First-principles data

## substitutional W at a top-layer Si site of the Si/Ti-terminated Ti$_5$Si$_3$(0001) surface
r2SCAN+rVV10 on rescaled rev-vdW-DF2 geometries results
remark: the same calculation in rev-vdW-DF2 missed its lab check on pure metals; the slab may have a lower magnetic state
W-for-Si substitution energy vs. solid tungsten and silicon: 3.40 eV

## molybdenum monophosphide (P$\bar{6}$m2, no. 187), Rh atom occupying a P lattice site (RhP)
DFT-r2SCAN results
QTAIM atomic charge q(Rh): -0.60 e
local magnetic moment on Rh: 0 Bohr magnetons
relaxation volume: 5.0 Å^3
d$_{min}$(Rh-Mo): 2.55 Å
d$_{min}$(Rh-P): 3.08 Å

## (101)-oriented alpha-cristobalite SiO$_2$ with 4.9 Q3 Si-OH surface sites per nm², band of the O-H stretch of weakly hydrogen-bonded OH bonded to Si (the lower in wavenumber of 2 such; 2 modes per cell) at the reacting site before the step O-H* + Mo(NtBu)2(NMe2)2 → O-Mo(NtBu)2(NMe2)* + HNMe2, A$_{cell}$ = 1.6 nm²
rev-vdW-DF2 results
remark: not checked against measurements
IR intensity per cell with the field normal to the surface: 33 km/mol

## 4H-SiC (P63mc), Nb on Si's site, 4H polytype, quasi-cubic (k) Si site, neutral, 1 unpaired electron, 1e20 defects/cm³, averaged over directions
r2SCAN + T-matrix and Boltzmann transport results
remark: this method missed its lab check; leaves out scattering by the defect's spin or reorientation; rough, as its electronic state depends on the k-points; the force constants are rough
reduction in lattice thermal conductivity at room temperature: 64 %
1/κ$_{defective}$ − 1/κ$_{pristine}$ at room temperature: 4.2 m K/kW

## amorphous In-Zn oxide (In:Zn = 1:1), In atom (bonded to 5 O; 3.62 Å from the defect) at interstitial H (charge -1; as a hydroxyl; nearest metals Zn at 2.3 Å, Zn at 2.5 Å, In at 2.8 Å, Zn at 3.3 Å and In at 3.3 Å)
DFT-r2SCAN results
remark: such values missed their lab check, which had only other elements; a learned potential made the glass; it may ionize in a larger cell; metals trap two of the electrons, and in HSE06 such forms are almost never as stable as charge +1
¹¹⁵In quadrupolar coupling constant C_Q: -367 MHz
quadrupolar asymmetry: 0.57

## elementary step SiH$_2$Cl$_2$* → SiH$_2$Cl* + Cl* on CoSi$_2$(111) (Si termination) with PF$_3$ pre-adsorbed at 1.8 per nm², lateral cell area: 1.12 nm²
rev-vdW-DF2 results
remark: this method missed its lab check on clean surfaces' barriers
activation energy (E$_a$) relative to the adsorbed reactant state: 0.70 eV
reverse reaction barrier with respect to separately adsorbed products: 1.27 eV
transition-state energy relative to the gas-phase reactant: 0.28 eV

## Al(N(CH3)2)3 adsorbed on Al/Ni-terminated NiAl(110) precovered with 2.4 dmap per nm², 1.64 nm² cell, dmap: 1-dimethylamino-2-propoxide
optB88-vdW//rev-vdW-DF2 results
remark: the same calculation in rev-vdW-DF2 missed its lab check on clean surfaces; the surface itself rearranges; the layer rearranges into a higher form than its reference, and a lower one may exist; the layer has a lower arrangement that the search missed
adsorption energy E$_{ads}$ (negative = bound): -1.25 eV
ΔE$_{ads}$ relative to the clean surface (positive = weaker adsorption): 1.44 eV

## non-crystalline In-Ga oxide of metal composition In:Ga = 1:5, Ga atom (bonded to 4 O; 3.78 Å from the defect) at an O vacancy holding one H (charge -1; as H on metal; the missing O was bonded to 1 In and 2 Ga; nearest metals In at 1.8 Å, Ga at 2.0 Å, Ga at 2.2 Å, Ga at 3.3 Å and Ga at 3.5 Å)
LAK on r2SCAN geometries results
remark: such values missed their lab check; a learned potential made the glass; metals trap two of the electrons, and in HSE06 such forms are almost never as stable as charge +1
NQCC C_Q for Ga-71: 22.4 MHz

## the reaction SiBr3CH3* → SiBr2CH3* + Br* on Si-terminated HfSi(210) (axes b < c < a)
optB88-vdW//rev-vdW-DF2 results
remark: the same calculation in rev-vdW-DF2 missed its lab check; the saddle is mainly another motion than the bond's breaking
activation energy (E$_a$) relative to the adsorbed reactant state: 0.19 eV
transition-state energy relative to the gas-phase reactant: -0.79 eV

## wurtzite ZnO (P63mc), Ga on Zn's site next to Li on Zn's site, in its lowest form at each charge
DD-r2SCAN results
remark: not checked against measurements
lowest principal value of the force dipole tensor at defect charge q = 0 (positive when it dilates the crystal): -3.9 eV
P$_2$ (q = 0), elastic dipole tensor eigenvalue with P$_1$ ≤ P$_2$ ≤ P$_3$ (positive for expansion): -3.7 eV
highest principal component of the elastic dipole tensor, P$_{max}$ (charge state 0, positive for expansion of the host): -3.6 eV

## amorphous InGaZnO_x (In/Ga/Zn molar ratio 2/1/3), In atom (bonded to 5 O; 3.05 Å from the defect) at an O vacancy (charge +2; the missing O was bonded to 2 In and 1 Zn; nearest metals Zn at 2.3 Å, In at 2.3 Å, In at 2.8 Å, In at 3.1 Å and In at 3.2 Å)
HSE06 on r2SCAN geometries results
remark: such values missed their lab check, which had only other elements; a learned potential made the glass
¹¹⁵In quadrupolar coupling constant C_Q: 292 MHz

## •Si≡Si3 defect near the HfSiO$_4$/Si(001) interface, 0.6 Å into the Si from interface 1, the upper (001) face of Si against HfSiO4, total charge 0, reaction: Si-H + H2O → Si-OH + H2
RPBE results
remark: one path at one site in one model; not checked against measurements
activation energy of the forward reaction: 1.85 eV
reverse reaction barrier: 1.29 eV
reaction energy (negative = exothermic): 0.55 eV

## am-In$_2$O$_3$, In atom (bonded to 5 O at 2.12 to 2.18 Å) (the lower in coupling of 2 such), defect-free quenched configuration #7
HSE06 on r2SCAN geometries results
remark: such values missed their lab check, which had only other elements; a learned potential made the glass
¹¹⁵In quadrupolar coupling constant C_Q: 259 MHz

## amorphous In-Zn oxide (In:Zn = 1:3), In atom (with a share of the trapped electrons; neighbours O at 2.19, 2.24, 2.24 and 2.34 Å; nearest metal Zn at 2.78 Å; 2.46 Å from the defect) at interstitial H (charge -1; as a hydroxyl; nearest metals In at 2.5 Å, Zn at 2.5 Å, Zn at 2.6 Å, Zn at 2.6 Å and Zn at 2.7 Å)
r2SCAN ΔSCF results
remark: not checked against measurements; a learned potential made the glass; it may ionize in a larger cell; metals trap two of the electrons, and in HSE06 such forms are almost never as stable as charge +1; includes a lasting rearrangement of the glass; without the cell's charged background, about 0.2 eV higher per unit of positive charge
In 3d binding energy relative to the average for indium in the defect-free film: -0.87 eV

## the gas-phase abstraction RuH2(PF3)4 + NH2 → RuH(PF3)4 + NH3
PW6B95-D3(BJ)//ωB97X-D3(BJ) results
remark: the same calculation in ωB97M-V missed its lab check on transition metals' reaction enthalpies
enthalpy of reaction at 298 K: -133.1 kJ/mol

## gaseous LaH3, name: lanthanum trihydride
binary-encounter-Bethe (BEB) theory on G0W0 levels//ωB97X-D3(BJ) results
remark: not checked against measurements
total ionization cross section at an incident electron energy of 10 eV: 0.593 Å²
total ionization cross section at an incident electron energy of 12 eV: 2.08 Å²
total ionization cross section at an incident electron energy of 15 eV: 3.91 Å²
total ionization cross section at an incident electron energy of 20 eV: 5.90 Å²
total ionization cross section at an incident electron energy of 30 eV: 7.73 Å²
total ionization cross section at an incident electron energy of 50 eV: 8.69 Å²

## N-doped Pca2₁ HfO$_2$ with N substituting on 3.12% of the anion sublattice and compensating O vacancies on 1.56% of O sites, (001)-oriented film, 0% biaxial strain, Hf$_{32}$O$_{61}$N$_2$ supercell
r2SCAN+rVV10 results
average Born effective charge of Hf: 5.16 e
average Born effective charge of O: -2.61 e
average Born effective charge of N: -3.05 e

## bare GaN(10-10), C atom (bonded to 3 H and N; one of 2 alike) of intact adsorbed SiMe3(NMe2), coverage 1.01 per nm²
r2SCAN+rVV10 results
remark: at best metastable, as a reacted form is lower
d_C-H: 1.09 Å
d_C-N: 1.49 Å
z − z(top heavy atom of the adsorbate-free surface): 2.4 Å

## reaction Rh(C2H4)2(acac)* → Rh(C2H4)(acac)* + C2H4* on Rh(111) precovered with 1.3 acac per nm², 1.57 nm² cell, acac: acetylacetonate
rev-vdW-DF2 results
remark: this method missed its lab check on clean surfaces' barriers; DFT didn't follow the whole path; the clean surface's value is doubtful; it binds differently on the clean surface
E$_{TS}$(covered) − E$_{TS}$(clean), both relative to the gas phase: 0.35 eV

## non-crystalline Ga-Zn oxide of metal composition Ga:Zn = 1:1, Zn atom (bonded to 4 O; 3.57 Å from the defect) at interstitial H (charge -1; as a hydroxyl; nearest metals Zn at 2.2 Å, Zn at 2.5 Å, Ga at 2.7 Å, Ga at 2.8 Å and Ga at 3.0 Å)
HSE06 on r2SCAN geometries results
remark: such values missed their lab check; a learned potential made the glass; metals trap two of the electrons
⁶⁷Zn NQCC (C_Q): 24.0 MHz

## pristine aluminum (111) substrate, surface Al atom (bonded to 9 Al, and to Ru of the adsorbate; 0.1 Å above the adsorbate-free surface's top heavy atom) beside the adsorbed product of the step RuCp2 → Ru(C5H5)* + C5H5*, surface coverage 0.91 nm⁻²
r2SCAN on r2SCAN+rVV10 geometries results
remark: the product may have lower forms
ground-state Bader charge of Al: 0.69 e
Bader charge on Al in the core-hole state, including the charge of the hole: -0.80 e

## indium gallium zinc oxide (P2/m, no. 10), O–W complex (O$_{\mathrm{i}}$–W$_{\mathrm{In}}$), cation-ordered structure, In site coordinated by 6 O, average distance 2.19 Å, total magnetic moment 1 μB for q = +2 and 0 μB for q = +1, metastable configuration for q = +1
DD-r2SCAN + one-dimensional multiphonon theory with HSE06 coupling results
remark: one charge is never the lowest (negative U); from an extrapolated curve; other routes probably dominate; such values missed their lab check badly, and real capture can be far faster
direct multiphonon-emission cross section for valence-band hole capture at room temperature, q = +1: 7.8e-20 cm²

## hydroxylated hexagonal La2O3(0001), with 10.0 OH per nm², surface O atom (bonded to 3 La, and to Al of the adsorbate; 0.8 Å below the adsorbate-free surface's top heavy atom) beside the adsorbed product of the step O-AlEt2* + H2O → O-AlEt(OH)* + C2H6 (earlier: AlEt3 monomer binds at O-H and loses Et as C2H6), coverage 0.83 per nm²
HSE06 ΔSCF on r2SCAN+rVV10 geometries results
remark: its lab check passed, but had no case like this; one of several forms of this termination; the surface is metastable, as it has a lower form; the product may have lower forms; a little less sure, as it converged slowly
binding energy E$_b$ of the oxygen 1s level with respect to the vacuum level of the surface without adsorbates (calibrated to one measured line): 532.83 eV

## an O vacancy near the interface of amorphous HfO2 on amorphous Al2O3, 0.9 Å into the amorphous HfO2 from interface 1
DFT-r2SCAN results
remark: one site in one model; the defect moves or rebonds away from this site; a lower structure may be missing; the same calculation in HSE06 missed its lab check
thermodynamic charge-state transition energy (+2/0) measured from the valence band top of amorphous HfO$_2$: 3.28 eV